crystal, symmetry, theory, bulk modulus B [GPa]
PdS2Ti, R-3m, PET-OMat-S (machine-learned potential), 78
Al4BaRhSi2, P4/mmm, DFT (PBEsol), 93
Cu2In2S3Te, C2, PET-MAD-S 1.6+D3(BJ) (machine-learned potential), 66
Al2As7Ga4In, R3m, DFT (PBEsol), 67
HfMo3N4, Pm-3m, PET-OMat-S (machine-learned potential), 325
MgPt6Si, P4/mmm, DFT (PBEsol), 237
AgBaIn6, P4/mmm, PET-OMat-S (machine-learned potential), 36
BrCsO6Ti, P312, DFT (PBEsol), 56
GeS4Sn, I-4, PET-OMAD-S (machine-learned potential), 16
Ag2LaSe6Sr2Y, Cm, r2SCAN meta-GGA, 51
MgLuNO, P4/mmm, DFT-LDA, 181
Hg5S3Te2, Imm2, PET-OMat-S (machine-learned potential), 40
OScTi, P4/nmm, HSE06 hybrid DFT, 161
Au2NiAg3In2, C222, SevenNet-0 (machine-learned potential), 97
Al2InS3, C2/m, rVV10, 28
WMoPtNi, Pmmm, PET-OMat-S (machine-learned potential), 252